AlPd$_3$Ti$_2$ (Cmmm, #65) was studied in r²SCAN, where its Pd–Al nearest-neighbor distance equals 2.62 Å and its Ti–Pd nearest-neighbor distance equals 2.63 Å.
Within r²SCAN, Al$_3$Ir$_2$NiHfSc$_2$ (Amm2, #38) is found to have a calculated electronic band gap E$_g$ with SOC included of 0.00 eV.
Within r²SCAN, Au$_3$CuY$_4$ (Pmm2, #25) is found to have an interband ε$_2$ at 3 eV of 5.6 and an interband ε$_2$ at 5 eV of 5.5.
BaHfB$_2$O$_6$ (R-3, #148) was studied in r²SCAN, where its electron mass m* in the basal (ab) plane equals 0.92 m0 and its m$_e$*[001] equals 2.8 m0.
Ti$_5$Mg$_2$C$_3$ (R-3m, #166) was studied in r²SCAN, where its volume-normalised absorption cross-section of a small spherical particle in water over 400–700 nm equals 15 μm²/μm³ and its volume-normalised absorption cross-section of a small spherical particle in water over 700–1350 nm equals 7.8 μm²/μm³.
Within r²SCAN, Zn$_{12}$RuMg$_6$ (R-3, #148) is found to have a Ru 4d contribution to N(E$_F$) in states per eV per Ru atom of 0.63 and a Zn 3d contribution to N(E$_F$) in states per eV per Zn atom of 0.005.
Ru$_2$La$_6$Ge (C2/c, #15) was studied in r²SCAN, where its ΔE$_f$ equals -0.4 eV/atom.
Within r²SCAN, EuNi2Ga3 (Cmcm) is found to have a cell volume per atom of 16 Å3/atom.
PdNiFe$_2$N (P4/mmm, #123) was studied in r²SCAN, where its Drude plasma energy ħΩ_p equals 3.38 eV, its √⟨v_F²⟩ equals 2.81 ×10⁵ m/s, its ρ·λ equals 13.9 ×10⁻¹⁶ Ω m², its minimum plasma energy ħω_p equals 3.19 eV, its largest intraband plasma frequency equals 3.75 eV and its ρλ product along the best axis equals 10.6 ×10⁻¹⁶ Ω m².
Within r²SCAN, Ga$_3$Ni$_2$Gd (P6/mmm, #191) is found to have a width of the hyperbolic region of 0.00 eV and an average interband contribution to Im(ε) in the 800–2500 nm range of 19.
Sn$_3$AuSr$_3$ (C2/m, #12) was studied in r²SCAN, where its Sr 4d contribution to N(E$_F$) in states per eV per Sr atom equals 0.23, its Au 5d contribution to N(E$_F$) in states per eV per Au atom equals 0.084, its Sn 5s contribution to N(E$_F$) in states per eV per Sn atom equals 0.015 and its Sn 5p contribution to N(E$_F$) in states per eV per Sn atom equals 0.33.
GaZnMo4C2 (P-6m2) was studied in r²SCAN, where its Mo–C nearest-neighbor distance equals 2.10 Å, its Mo–Ga nearest-neighbor distance equals 2.73 Å and its Mo–Zn nearest-neighbor distance equals 2.78 Å.
Within r²SCAN, SrRh6SiSb3 (P-6m2) is found to have an interband ε$_2$ at 3 eV of 14 and an interband ε$_2$ at 5 eV of 6.9.
schneiderhöhnite (Fe$_4$As$_5$O$_{13}$) was studied in r²SCAN+U, where its 11 component of the elastic stiffness tensor in Voigt notation equals 70.7 GPa, its 12 component of the elastic stiffness tensor in Voigt notation equals 35.5 GPa, its 13 component of the elastic stiffness tensor in Voigt notation equals 25.7 GPa, its 22 component of the elastic stiffness tensor in Voigt notation equals 102 GPa, its 23 component of the elastic stiffness tensor in Voigt notation equals 29.2 GPa and its 33 component of the elastic stiffness tensor in Voigt notation equals 119 GPa.
YPd2AgGa2 (P-3m1) was studied in r²SCAN, where its EFG V$_{zz}$ (Y) equals -3.08 ×10²¹ V/m², its yttrium electric field gradient (EFG) asymmetry parameter equals 0.00, its EFG V$_{zz}$ (Pd) equals 5.37 ×10²¹ V/m², its palladium electric field gradient (EFG) asymmetry parameter equals 0.00, its Pd NQCC (absolute value) equals 85.6 MHz and its highest Pd NQR frequency equals 25.7 MHz.
Within r²SCAN, Ba3IrZn2 (Pnma) is found to have an average atomic basin volume of barium from Bader analysis of 34.7 Å^3, an average atomic basin volume of iridium from Bader analysis of 32.8 Å^3 and an average atomic basin volume of zinc from Bader analysis of 34.1 Å^3.
Within r²SCAN, In$_3$PdY$_3$Si$_2$ (P-62m, #189) is found to have a g(E$_F$) of 0.42 per eV per atom.
Within r²SCAN, CrTaSi (P-62m, #189) is found to have a Cr NQCC (absolute value) of 11.3 MHz and a highest Cr NQR frequency of 5.91 MHz.
Within HSE, Sc$_2$Ba$_3$F$_{12}$ (P4/mbm, #127) is found to have a calculated smallest direct band-gap energy E$_g$,dir of 8.61 eV and a calculated electronic band gap E$_g$ with SOC included of 8.60 eV.
Within r²SCAN, SnIn$_3$Pt$_{12}$ (P4/mmm, #123) is found to have an unscreened Drude plasma energy of 3.64 eV, a lowest principal unscreened plasma frequency of 3.26 eV, a lowest plasmon energy of 22.56 eV, an α$_s$ (opaque sample) of 39 %, a luminous transmittance T$_{lum}$ for a 10 nm thin film of 12 % and a width of the hyperbolic region of 0.00 eV.
Within r²SCAN+rVV10 shifted to the HSE06 gap, CdIrBr6 (C2/m) is found to have a calculated optical absorption onset relative to E$_g$ of 0.00 eV, an optical absorption edge at 10 μm⁻¹ (direct transitions only) of 1.27 eV, a direct absorption coefficient at 589 nm of 17 per μm and an ideal solar cell efficiency for a 0.5 μm thick absorber with direct absorption only of 32.5 %.
Ru$_3$TaSc$_2$ (P4/mmm, #123) was studied in r²SCAN, where its DOS at the Fermi level (SOC included) equals 0.26 per eV per atom and its cohesive energy E$_c$ including the spin-orbit interaction equals 6.31 eV/atom.
Within HSE, La6Ge2Se3S (C2/m) is found to have a calculated electronic band gap of 0.0 eV.
Within r²SCAN, CuPd$_{10}$Mg$_6$ (P-31m, #162) is found to have an unscreened Drude plasma energy of 4.91 eV, a lowest principal unscreened plasma frequency of 4.69 eV, a plasmonic FOM (−Re ε/Im ε) at 633 nm of 0.52, an α$_s$ (opaque sample) of 34 %, a luminous transmittance T$_{lum}$ for a 10 nm thin film of 33 % and a width of the hyperbolic region of 0.00 eV.